Simulation summary

Q: What does r2SCAN give for Sr2NiCu6Zn (C2/m)?
A: The imaginary part of the interband dielectric function at 3 eV is 7.3 and the imaginary part of the interband dielectric function at 5 eV is 3.9.

Task: estimate the r2SCAN result for Ta2WMo (Fm-3m, #225).
Answer: imaginary part of the interband dielectric function at 3 eV 18 and imaginary part of the interband dielectric function at 5 eV 21

Task: estimate the r2SCAN result for Ca2Pt2ZnAl (Ibam).
Answer: imaginary part of the interband dielectric function at 3 eV 6.8 and imaginary part of the interband dielectric function at 5 eV 4.3

Q: What does r2SCAN give for TaNb2Si6 (C222)?
A: The imaginary part of the interband dielectric function at 3 eV is 22 and the imaginary part of the interband dielectric function at 5 eV is 20.